amorphous oxide with a metal composition of In:Ga:Zn = 1:4:1, O atom (bonded to 2 Ga and 1 Zn; to 2 Ga without the defect; 3.54 Å from the defect) at interstitial H (charge -1; as a hydroxyl; nearest metals Ga at 2.3 Å, Ga at 2.5 Å, Ga at 2.5 Å, Ga at 2.9 Å and In at 3.3 Å) by HSE06 on r²SCAN geometries (remark: such values missed their lab check; a learned potential made the glass; metals trap two of the electrons, and in HSE06 such forms are almost never as stable as charge +1; includes a lasting rearrangement of the glass) -> ¹⁷O quadrupolar coupling constant C_Q 5.36 MHz
amorphous InGaZnO4 of low density (5.53 g/cm³), O atom (bonded to 1 In and 2 Ga; 3.44 Å from the defect) at an O vacancy with one H 2.7 Å away (charge -1; as H on metal; the missing O was bonded to 1 Ga and 2 Zn; the metals nearest to the vacant site are Ga at 1.4 Å, Zn at 1.8 Å, Ga at 2.9 Å, Zn at 3.4 Å and Ga at 3.7 Å) by LAK on r²SCAN geometries (remark: such values missed their lab check; a learned potential made the glass; metals trap two of the electrons, and in HSE06 such forms are almost never as stable as charge +1) -> ¹⁷O quadrupolar coupling constant C_Q 4.98 MHz
amorphous indium-gallium oxide (2:1 In:Ga), O atom (bonded to 4 In at 2.17 to 2.24 Å), melt-quench model no. 3, without defects by HSE06 on r²SCAN geometries (remark: such values missed their lab check; a learned potential made the glass) -> ¹⁷O quadrupolar coupling constant C_Q -3.05 MHz
amorphous In-Ga oxide (In:Ga = 1:5), O atom (bonded to 3 Ga; 3.08 Å from the defect) at an O vacancy holding two H (charge 0; as two H on metals; the missing O was bonded to 3 Ga; nearest metals Ga at 1.9 Å, Ga at 1.9 Å, Ga at 2.1 Å, Ga at 3.1 Å and Ga at 3.6 Å) by HSE06 on r²SCAN geometries (remark: such values missed their lab check; a learned potential made the glass) -> ¹⁷O quadrupolar coupling constant C_Q 3.13 MHz
amorphous In2O3, O atom (bonded to 4 In; 3.85 Å from the defect) at an O vacancy (charge +2; the missing O was bonded to 3 In; nearest metals In at 2.2 Å, In at 2.4 Å, In at 2.6 Å, In at 3.0 Å and In at 3.4 Å) by HSE06 on r²SCAN geometries (remark: such values missed their lab check; a learned potential made the glass) -> ¹⁷O quadrupolar coupling constant C_Q -3.70 MHz
amorphous oxide with a metal composition of In:Ga:Zn = 1:2:1, O atom (bonded to 2 In and 1 Zn; 3.49 Å from the defect) at an O vacancy (charge 0; the missing O was bonded to 2 In and 1 Ga; nearest metals Zn at 1.5 Å, Ga at 1.8 Å, In at 2.2 Å, In at 2.4 Å and In at 3.7 Å) by HSE06 on r²SCAN geometries (remark: such values missed their lab check; a learned potential made the glass) -> ¹⁷O quadrupolar coupling constant C_Q -4.09 MHz
amorphous indium-gallium oxide (1:2 In:Ga), O atom (bonded to 3 In; 3.80 Å from the defect) at interstitial H (charge +1; as a hydroxyl; nearest metals Ga at 2.4 Å, In at 2.6 Å, In at 2.7 Å, In at 2.9 Å and Ga at 3.1 Å) by HSE06 on r²SCAN geometries (remark: such values missed their lab check; a learned potential made the glass) -> ¹⁷O quadrupolar coupling constant C_Q 5.57 MHz
amorphous In-Ga-Zn oxide (In:Ga:Zn = 2:3:1), O atom (bonded to 1 In and 2 Ga; 3.29 Å from the defect) at an O vacancy holding one H (charge -1; as H on metal; the missing O was bonded to 2 In and 2 Ga; nearest metals Ga at 1.8 Å, In at 2.4 Å, Ga at 2.5 Å, In at 3.1 Å and In at 3.3 Å) by r²SCAN (remark: such values missed their lab check; a learned potential made the glass; it may ionize in a larger cell; metals trap two of the electrons, and in HSE06 such forms are almost never as stable as charge +1) -> ¹⁷O quadrupolar coupling constant C_Q 5.53 MHz, asymmetry parameter η of the electric field gradient tensor 0.77